{"compound": "4H-SiC", "system": "In substitutional on C (InC), on the 2b site with 4 Si neighbours at a mean 1.88 Å", "method": "HSE06", "nearest-neighbour distance d_NN of In (neighbour: Si), charge +1 [Å]": 2.29, "In off-site displacement, q = +1 [Å]": 0.07, "nearest-neighbour distance d_NN of In (neighbour: Si), charge 0 [Å]": 2.27, "In off-site displacement, q = 0 [Å]": 0.05}